Calculated properties

At the r2SCAN meta-GGA level, CdNaAs in P6_3mc shows an energy difference (half-Heusler minus reference structure) of 6 meV atom⁻¹. At the r2SCAN meta-GGA level, NaCaAs in P4/nmm shows an energy difference (half-Heusler minus reference structure) of -28 meV atom⁻¹. At the r2SCAN meta-GGA level, MgPtIn in P63/mmc shows an energy difference (half-Heusler minus reference structure) of -57 meV atom⁻¹. At the r2SCAN meta-GGA level, LiNaTe in P4/nmm shows an energy difference (half-Heusler minus reference structure) of 58 meV atom⁻¹.